Simulation summary

Q: What does harmonic transition-state theory on rev-vdW-DF2 give for the reaction Ti(N(CH3)2)2Cl2* → Ti(N(CH3)2)2Cl* + Cl* on Al-terminated Al3Ti(110) precovered with 7.1 CH3 per nm² (1.4 nm² cell) (remark: this method missed its lab check on clean surfaces' barriers; the layer has a lower arrangement that the search missed; the layer rearranges into a higher form than its reference, and a lower one may exist; the search may have missed a lower arrangement of the layer; the layer is metastable; any barrier to entering the layer is left out; only an estimate, as no saddle converged; may be too fast, as any rise to the separated fragments isn't counted)?
A: The log10 of the reaction probability per collision from the gas (300 °C, if the layer doesn't block it) is -8.8.

Task: estimate the HSE06 ΔSCF on r2SCAN geometries result for a Ga atom (neighbours O at 1.87, 1.93, 1.98 and 2.10 Å; H at 1.54 Å; nearest metal Ga at 2.89 Å; 1.54 Å from the defect) at an O vacancy holding one H (charge -1; as H on metal; the missing O was bonded to 3 Ga; nearest metals Ga at 1.6 Å, Ga at 1.7 Å, Ga at 2.2 Å, Ga at 3.2 Å and Ga at 3.3 Å) in amorphous Ga-Zn oxide (Ga:Zn = 5:1) (remark: not checked against measurements; a learned potential made the glass; metals trap two of the electrons; without the cell's charged background, about 0.2 eV higher per unit of positive charge).
Answer: core-level Ga 2p binding-energy shift (relative to its element's mean in the defect-free film) -0.17 eV

Q: What does r2SCAN meta-GGA give for zinc blende BeO with Zn on 50% of the cation sites (stress-free, one quasi-random Be24Zn24O48 cell) (remark: not checked against measurements)?
A: The energy relative to the wurtzite phase is 11.6 meV per formula unit.

Q: What does HSE06 hybrid DFT give for an Ag dopant on an Al site in wurtzite AlN (charge +1, spin 3/2, about C3v symmetry, nucleus: N with 4 Al at 1.87 to 1.90 Å, 4.8 Å from the atom with the most spin, mean of 6 alike)?
A: The principal ¹⁴N hyperfine value (smallest in size) is 0.12 MHz, the principal ¹⁴N hyperfine value (middle in size) is 0.12 MHz, the principal ¹⁴N hyperfine value (largest in size) is 2.06 MHz and the core-polarization part of the isotropic ¹⁴N hyperfine coupling is -0.60 MHz.

Task: estimate the PBEsol ΔSCF on r2SCAN+rVV10 geometries result for an Al atom (bonded to C and 2 Cl, and to Si of the surface) of intact adsorbed AlMeCl2 on clean NiSi(010) surface (indexed in Pnma with b as the shortest axis) (areal coverage of 0.89 per square nanometer) (remark: its lab check passed, but had no case like this; the thin slab distorts; the surface is metastable, as it has a lower form; its calibration, in a metal, may not carry over; at best metastable, as a reacted form is lower).
Answer: core-level Al 2p3/2 binding energy (from the Fermi level, calibrated to one measured line) 73.45 eV

Task: estimate the r2SCAN meta-GGA result for Si_Zn-doped MgZnO₂ (Pmc21) at 12.5% site fraction, 2.6×10²¹ Si/cm³ (ordered alloy host, neutral periodic dopants, undoped r2SCAN lattice kept, Wyckoff site symmetry m, no SOC) (remark: not checked against measurements; the host is distorted throughout the cell).
Answer: band velocity relative to the undoped band's (corrected for the array's band folding, conduction band, at the level that one electron per dopant would reach) 0.77, spectral weight kept by the unfolded band (conduction band, at the level that one electron per dopant would reach) 63 %, share of the band on Si (conduction band, at the level that one electron per dopant would reach) 2.6 % and share of the band on the replaced atom before doping (conduction band, at the level that one electron per dopant would reach) 3.9 %

Q: What does rev-vdW-DF2 give for Si2H6 adsorbed on Ru(0001) precovered with 11.8 F per nm² (1.02 nm² cell) (remark: it may split as it lands)?
A: The shortest bond from adsorbate Si to surface Ru is 2.50 Å, the shortest bond from adsorbate H to surface Ru is 1.70 Å, the longest Si-H bond length within the adsorbate is 1.73 Å and the Si-Si bond length within the adsorbate is 2.35 Å.

Task: estimate the HSE06 hybrid DFT result for a Si dopant on a Se site in ordered Mg₀.₅Zn₀.₅Se in P-4m2 (ordered alloy) (remark: this charge state isn't settled).
Answer: distance from the Si atom to its nearest neighbour, Zn (charge -2) 2.30 Å and displacement of the Si atom from the lattice site (charge -2) 0.09 Å

Q: What does HSE06 hybrid DFT give for a Si dangling bond (backed by three Si) with added SH near the interface of nitrided SiO2 on Si(001) (z = 1.4 Å into Si, with z = 0 at interface 1) (remark: one site in one model; the site was built around H, so may be tight; a lower structure may be missing; its depth differs with its charge; not checked against measurements)?
A: The passivation reaction energy (negative if exothermic) exchanging atoms with orthorhombic S8 and H2 molecules (Fermi level at mid-gap of Si) is -1.56 eV and the passivation reaction energy (negative if exothermic) from H2S, releasing 1/2 H2 (Fermi level at mid-gap of Si) is -1.14 eV.

Task: estimate the ωB97M-V//ωB97X-D3(BJ) result for gaseous NbF5(py) (name: pentafluoro(pyridine)niobium).
Answer: Nb 4d share of the extra electron's orbital in the relaxed anion 72 %, F 2p share of the extra electron's orbital in the relaxed anion 19 %, share of the extra electron's orbital in the relaxed anion that lies outside the free atoms' occupied shells 9 % and root-mean-square radius of the extra electron's orbital in the relaxed anion 1.3 Å

Q: What does r2SCAN molecular dynamics give for the recoil ejection of HfF from the surface of a-HfO₂ with 6.7 OH per nm², modified by swapping OH for F at 6.7 per nm² (outward-normal kick to the whole HfF group incl. shared ligands, 4 Hf-O, 2 Hf-F and 1 F-Hf bonds to the surface, Hf 3.49 Å below the highest atom, 1.19 nm² cell, 0 K, one trajectory, 25.7 eV recoil, departing fragment = kicked atoms plus ligands that stayed on them, minus any that broke away) (remark: a learned potential made the glass)?
A: The greatest force pulling the departing fragment back is 8.61 eV/Å and the rise of the departing fragment at the greatest force is 0.95 Å.

Task: estimate the rev-vdW-DF2 result for CH₃OH* → CH₃O* + H* on Mo(321) already carrying 3.6 × 10¹⁴ N(CH₃)₂/cm² (surface cell area 1.11 nm²) (remark: this method missed its lab check on clean surfaces' barriers; any barrier to entering the layer is left out).
Answer: energy of the transition state relative to the gas-phase reactant -0.16 eV